Computed values

hexagonal SmCo₂Al₃ (space group P6/mmm) was studied in GGA-PBEsol, where its unit cell dimension a equals 5.383 Å, its c lattice constant equals 3.774 Å, its ρ equals 6.123 g/cm^3, its nearest-neighbor distance averaged over all atoms equals 2.555 Å, its shortest Co nearest-neighbour distance equals 2.444 Å and its maximum distance from Co to its first-shell neighbors equals 2.444 Å.
tetragonal HfZrGa₆ (space group I4mm) was studied in PET-OMat-S (machine-learned potential), where its G_H equals 51.32 GPa, its VRH-averaged elastic modulus E equals 129.9 GPa, its elastic tensor component C11 equals 158.7 GPa, its elastic tensor component C12 equals 57.49 GPa, its elastic tensor component C13 equals 60.15 GPa and its elastic tensor component C33 equals 160.4 GPa.
Experimentally, Si3N4 (amorphous) has a band gap of 5.0 eV (approximate value). Within HSE06@PBE, willemite-II Si3N4 (space group I-43d) is found to have a calculated energy gap of 5.56 eV.
tetragonal Li₁₂ReMoN₈ (space group P4̄m2) was studied in GGA-PBEsol, where its cell volume per atom equals 9.7 Å^3/atom.
orthorhombic HfTaCN (space group Pmm2) was studied in GGA-PBE (remark: doubtful: it includes the strain energy of another functional's geometry), where its ΔE relative to the P3m1 ordered structure (25% unlike pairs) equals 7.020 meV per atom.
Within PET-OMAD-S (machine-learned potential), rhombohedral Al₂PAs (space group R3m) is found to have a cell volume per atom of 21.6 Å^3/atom.
monoclinic ScInAlN₃ (space group C2/m) was studied in LAK, where its calculated smallest direct gap equals 3.359 eV.
Within GGA-PBE, tetragonal ZrSe₂ (space group P4₂/nmc) (remark: without LO-TO splitting) is found to have a highest-frequency Γ mode without LO–TO splitting of 223 cm^-1.
A two-dimensional structure of HfZrSe₂Te₂ (strained +3% along both in-plane axes) was studied in GGA-PBEsol (remark: doubtful), where its near-Fermi-level density of states (DOS, window half-width ≈ 0.2 eV) equals 0.136 states/eV per atom.
Within PET-OMat-S (machine-learned potential), Au4In (space group P-6m2) (remark: doubtful: it relaxed to a cell whose proportions differ from the given one's by over 8%) is found to have a cell volume per atom of 19.4 Å^3/atom.
rhombohedral Mg₂Zn₅O₇ (space group R3m) (external pressure of 16 GPa) was studied in LDA, where its cell volume per atom equals 10.6 Å^3/atom.
Within PET-OMat-S (machine-learned potential), orthorhombic Fe₂RuPd₂Ni₃ (space group Pmm2) (remark: without LO-TO splitting) is found to have a highest-frequency Γ mode without LO–TO splitting of 251 cm^-1.
zinc blende BeSe ([110] axis strained uniaxially by +1%) was studied in GGA-PBEsol, where its static ε_r equals 7.8.
Within GGA-PBE, monoclinic In₂GaAl₃N₆ (space group Cm) (-0.75% (001) biaxial strain) is found to have a unit cell dimension a of 12.02 Å, a length of lattice vector b of 3.249 Å, a c lattice constant of 7.840 Å, a ρ of 5.201 g/cm^3, a nearest-neighbor distance averaged over all atoms of 1.950 Å and a shortest In nearest-neighbour distance of 2.105 Å.
Within GGA-PBEsol, yavapaiite-type BaMoP₂O₈ ([001] axis strained uniaxially by +2%) (remark: doubtful) is found to have a near-Fermi-level density of states (DOS, window half-width ≈ 0.4 eV) of 0.247 states/eV per atom and a spin polarization near E_F of 99.38 %.
Within WC, tetragonal Ba₂TiRuO₆ (space group P4/mmm) (ε_biax = -1.5% in the (001) plane, all other strains zero) (remark: doubtful) is found to have a net magnetization of 0.00 Bohr magnetons per atom.